First-principles data

Compound  Symmetry  Theory  Calculated direct gap Eg,dir [eV]
barium chloride BaCl₂  P-62m  DFT (PBEsol)  4.409